Simulation summary

Q: What does DFT-r2SCAN give for La3PtRh2Sn3 in P-62m, hexagonal?
A: The heat of formation is -1.00 eV per atom.

Q: What does AM05 give for Mg2YSnN in P4/mmm?
A: The density of states within about 0.4 eV of the Fermi energy is 0.105 states/eV per atom.

Q: What does DFT-PBEsol give for CsRbSbTl in Imm2, orthorhombic?
A: The G_Hill is 6.87 GPa, the Young's modulus (Voigt–Reuss–Hill average) is 17.57 GPa, the ν_VRH is 0.280, the speed of sound (longitudinal, polycrystalline) is 2.033 km/s, the aggregate shear-wave velocity VS is 1.124 km/s and the θD^el is 107.6 K.

Task: estimate the DFT-PBEsol result for C2MnSc2 in C2/m, monoclinic.
Answer: bulk modulus B 144 GPa

Task: estimate the HSEsol+SOC result for the MoPt2 (1 0 0) surface in Immm, orthorhombic (9.6 Å film).
Answer: theoretical energy gap 0.00 eV

Q: What does PET-MAD-S 1.6 (machine-learned potential) give for GeHfNb2Si2Zr3 in Amm2, orthorhombic?
A: The heat of formation is -0.57 eV per atom.

Task: estimate the DFT-PBEsol result for Br5SbSr4 in C2/m, monoclinic (remark: without LO-TO splitting).
Answer: maximum zone-center phonon frequency (no LO-TO splitting) 153 cm-1

Q: What does LAK give for Bi2GaHf3Zr3 in P-62m, hexagonal (remark: doubtful: it includes the strain energy of another functional's geometry)?
A: The heat of formation is -0.36 eV per atom.

Q: What does N12 give for Ge2MgO5 in C2/c, monoclinic?
A: The volume is 11.1 A^3/atom.

Task: estimate the WC result for Au3La3Pd2 in Cmcm, orthorhombic.
Answer: density of states within about 0.4 eV of the Fermi energy 0.552 states/eV per atom

Task: estimate the DFT-r2SCAN result for BaH4S2Sr3 in Cm, monoclinic.
Answer: volume 22.4 A^3/atom

Task: estimate the r²SCAN+D3(BJ) result for the N6ScZr5 (0 1 0) surface in C2/m, monoclinic (14.5 Å film) (remark: doubtful).
Answer: density of states within about 0.2 eV of the Fermi energy 0.333 states/eV per atom